When the (0001) surface of α-quartz SiO2 (P3221) (11.0 Å film) is calculated with r²SCAN (remark: doubtful: it includes the strain energy of another functional's geometry), the surface formation energy is 2.50 J/m^2. Experimentally, SiO2 (quartz, P3121) has a mean surface energy of 0.78 J/m² (powder). When the (110) surface of half-Heusler titanium cobalt antimonide (F-43m, no. 216) (10.4 Å film) is calculated with r²SCAN, the electron affinity is 4.10 eV. We ran GGA-PBEsol on the (110) surface of thortveitite-type magnesium pyroarsenate (C2/m, no. 12) (15.3 Å film) and found that its surface formation energy is 0.57 J/m^2. When Janus SnSSe (P3m1) is calculated with r2SCAN+D3(BJ) (remark: doubtful), the m_h* (harmonic average over directions) is 0.695 m_0. We ran PBE0@PBE on a sheet of 4H-SnS2 (P63mc) (2 layers) and found that its calculated direct band gap is 3.185 eV. When bulk SnS2 (CdI2 type, P-3m1) is measured, the smallest direct gap is 2.88 eV (single crystal, forbidden direct transitions, optical absorption). We ran r²SCAN on the (001) surface of FeSi-type AuBe (11.6 Å film) and found that its nearest-neighbor distance averaged over all atoms is 2.398 Å, its film thickness t from the outermost nuclear positions is 10.01 Å and its shortest interatomic distance is 2.306 Å. When the (110) surface of tantalum vanadium carbide TaVC2 (P4/mmm, no. 123) (10.9 Å film) is calculated with GGA-PBEsol, the work function Φ is 3.83 eV. We ran PET-OMat-S (machine-learned potential) on a neutral Li interstitial in CuAu-ordered Ga2AsSb (P-4m2) (under +2.4% of biaxial strain in the (001) plane, 32-atom cell, from the pure elements) and found that its defect formation energy is -0.54 eV. We ran r²SCAN on a cadmium-on-bismuth substitution in Laves phase CsBi2 (1 in 16) and found that its unit cell dimension a is 9.741 Å, its doped-site bond distance d_avg, averaged over the 6 nearest neighbours is 3.429 Å and its lattice volume change on a per-atom basis is -0.528 %. We ran GGA-PBE on intermetallic MnFeNi2Pt4 (I4/mmm, no. 139) and found that its net magnetization is 1.18 μB/atom. When F substituting for O (site 1 of 4) in SnSiO4 (P21) (6.25% F) is calculated with GGA-PBEsol, the unit cell dimension a is 5.407 Å, the unit cell dimension b is 4.126 Å, the c lattice constant is 8.182 Å, the doped-site bond distance d_avg, averaged over the 2 nearest neighbours is 1.915 Å and the lattice volume change on a per-atom basis is 3.540 %. When the scandium aluminum nitride ScAlN2 (Cm, no. 8) is calculated with GGA-PBEsol (remark: doubtful: the cell and its end members may not have kept one structure), the E_mix (ref. AlN and ScN, both P63mc) is 114.9 meV per atom. We ran MACE-MPA-0 (machine-learned potential) on ZrSn3S8 (R-3m) and found that its C44 is 19.72 GPa and its ν (Hill average) is 0.247. We ran PET-OMat-S (machine-learned potential) on the (110) surface of β-NaFeO2-type lithium thiogallate (10.1 Å film) and found that its surface formation energy is 0.58 J/m^2. We ran revPBE on the (001) surface of fcc nickel (8.7 Å film) and found that its work function Φ is 4.79 eV. In the lab, the (001) surface of Ni (Fm-3m) shows a work function of 5.22 eV ((001) face). When Pt2GeSi (Pmc2_1, no. 26) is calculated with GGA-PBE, the volume per atom is 16.2 Å³ per atom.